Computed values

| Formula | Case | Theory | Remark | Quadrupole coupling C_Q of ¹⁷O [MHz] | Field-gradient asymmetry η |
|---|---|---|---|---|---|
| non-crystalline InGaZnO4 | O atom (bonded to 2 In and 1 Zn; 3.27 Å from the defect) at interstitial H (charge +1; as a hydroxyl; nearest metals Ga at 2.5 Å, In at 2.6 Å, In at 2.7 Å, In at 2.9 Å and Ga at 2.9 Å) | r2SCAN | such values missed their lab check; a learned potential made the glass; includes a lasting rearrangement of the glass | 5.58 | 0.14 |